Calculations on CsNa<sub>2</sub>TaSe<sub>3</sub>S [Cm] with B1WC (remark: doubtful: it includes the strain energy of another functional's geometry) yield a mixing enthalpy with respect to I-42m CsNa<sub>2</sub>TaS<sub>4</sub> and I-42m CsNa<sub>2</sub>TaSe<sub>4</sub> of -1.107 meV per atom.